Calculated properties

monoclinic ZrHfSe₂Te₂ [#6], -2% uniaxial strain along [010] by PBE+D3(BJ) -> density of states within about 0.2 eV of the Fermi level 0.231 states/eV per atom, energy relative to the unstrained cell 2.706 meV/atom, uniaxial stress, positive in tension -1.529 GPa